Calculated properties

formula, symmetry, case, functional, remark, result
Pca2₁ ZrO2 with 6.25% Si on the cation sites, -, "in-plane lattice fixed to the polar phase's (001) plane at +3% biaxial strain, most stable orientation of this phase, one Zr30Si2O64 special quasirandom structure", HSE06 on r2SCAN+rVV10 geometries, not checked against measurements; the best-oriented polar phase is strongly distorted, relative energy ΔE (vs. monoclinic film) 70.8 meV per formula unit
gaseous CuI2⁺, -, cation of: copper diiodide, ωB97M-V//ωB97X-D3(BJ), a ground state's spin is unsure, 2S+1 (ground state) 3
gas-phase ion-pair formation e⁻ + BMeEt → BMe⁺ + C2H5⁻ + e⁻, -, -, PBE0-D3(BJ)//ωB97X-D3(BJ), not checked against measurements, "Eth (thermochemical, 0 K) 12.19 eV"
CH2CCHCCH2* + O* → CH2CCHCCH* + OH* on Mo(111), -, -, r2SCAN+rVV10//rev-vdW-DF2, the same calculation in rev-vdW-DF2 missed its lab check, reaction barrier referenced to the separately adsorbed reactants 1.18 eV
"reactant-side complex (gas-phase insertion, MoO2Br2 + SiF2 → MoO2(SiBrF2)Br)", -, spin singlet, ωB97M-V//ωB97X-D3(BJ), not checked against measurements, 298 K enthalpy referenced to the isolated reactants -21.1 kJ mol⁻¹
Ru(0001) (clean surface), -, "reaction CoCp(CO)2 → C7H4CoO2* + H* (by C-H scission; CoCp(CO)2 = dicarbonyl(cyclopentadienyl)cobalt) at a full inhibitor layer of butanethiol (bound by BuSH → C4H9S* + ½ H2; 5.7 per nm²), less one molecule per cell,, 1.57 nm² surface unit cell", optB88-vdW//r2SCAN+rVV10, not checked against measurements, "ETS relative to the separated reactants 0.19 eV; barrier height measured from the adsorbed state 0.94 eV; change in transition-state energy due to the inhibitor (inhibited − uninhibited, most favorable site on each) 2.61 eV; ΔE, separated reactants → adsorbed products -0.26 eV"
an O vacancy in a stack of amorphous Al2O3 between Mo(110) electrodes with 6.2 more O per nm², -, "6.0 Å from the electrode's outer plane at interface 1, in the amorphous Al2O3, at a site bonded to 3 Al, 8.9×10¹³ per cm²", DFT (r2SCAN), one site in one model, equilibrium defect charge state at the electrode's Fermi level 2 e; d_min(Al–Al) across the vacancy 3.34 Å
the gas-phase dissociation LaHEt2⁻ → LaHEt + C2H5⁻, -, -, ωB97M-V//ωB97X-D3(BJ), not checked against measurements, D(0 K) 3.32 eV
InGaZnO4 in the amorphous state, -, "In atom (bonded to 5 O; 3.66 Å from the defect) at an O vacancy (charge +2; the missing O was bonded to 1 In and 3 Zn; nearest metals Zn at 2.2 Å, In at 2.2 Å, Zn at 2.4 Å, Zn at 2.5 Å and Zn at 3.3 Å)", LAK on r2SCAN geometries, "such values missed their lab check, which had only other elements; a learned potential made the glass; the sign means little, as η is near 1", C_Q(¹¹⁵In) -195 MHz
"Li single atom + V_S(top) + V_S(bottom), nearest pair, in free-standing 1T-ZrS2 monolayer", -, -, rev-vdW-DF2 on r2SCAN+rVV10 geometries, the same calculation in r2SCAN+rVV10 missed its lab check; the empty opening is metastable, "saddle-point energy for passing through, measured from the free-atom limit -1.20 eV; energy change from an adatom on the pristine sheet to the transition state for crossing the sheet 1.82 eV"
beta-carborundum, -, Mo_Si defect, r2SCAN with HSE06 band edges, less sure for a partly filled d or f shell, (+2/+1) double donor level above the valence band 0.89 eV; (+2/+1) double donor level below the conduction band 1.34 eV; (+1/0) donor level above the valence band 1.45 eV; (+1/0) donor level below the conduction band 0.78 eV
single Pt atom on freestanding monolayer h-BN with one N vacancy, -, "adsorption from the upper side, relaxed", r2SCAN+rVV10, this method missed its lab check, height relative to the layer mid-plane (negative below) 1.51 Å
"capacitor at V = 0 (film: wurtzite AlN (0001), both electrodes: TiN (111) with Ti termination)", -, "thickness 10 cation planes, B1-TiN strained in plane to the ferroelectric, atomically sharp interfaces, monodomain", RPBE on r2SCAN+rVV10 geometries, the same calculation in r2SCAN+rVV10 missed its lab check; sensitive to spin; includes any change in the interface's bonding, Φn(P away from electrode) − Φn(P toward electrode) -0.37 eV
ordered Ge0.25Si0.75, "P-4m2, No. 115", "Sb_Si defect, ordered alloy, Wyckoff position 2g with 2 Si and 2 Ge neighbors at an average distance of 2.38 Å", r2SCAN with HSE06 band edges + a hydrogenic model with r2SCAN's band mass, this method missed its lab check, (+1/0) donor level above the valence band 0.90 eV; (+1/0) donor level below the conduction band 0.03 eV
reaction Rh(CH2CHCH2)(CO)2(g) → Rh(s) + 11/4 C(s) + CO2(g) + 5/4 CH4(g), -, -, RPBE//rev-vdW-DF2, "this method missed its lab check, putting depositions too far uphill", "reaction energy (electronic) -2.18 eV; ΔrG at 200 °C, pi = 1 bar for every gas -2.58 eV; ΔrG at 300 °C, pi = 1 bar for every gas -2.67 eV; ΔrG at 400 °C, pi = 1 bar for every gas -2.74 eV"
hydroxylated (001) surface of anatase TiO2 with 4.7 terminal OH per nm², -, "etch step HCl(g) → Cl (on 1 Ti) + H (on 1 O) (HCl splitting its H-Cl bond, starting over Ti and O), surface unit cell of 1.28 nm²", r2SCAN+rVV10, -, "q_Bader(Ti, reacting atom) at the TS 2.34 e; q_Bader(O, reacting atom) at the TS -1.15 e; q_Bader(Cl, reacting atom) at the TS -0.55 e; q_Bader(H, reacting atom) at the TS 0.51 e"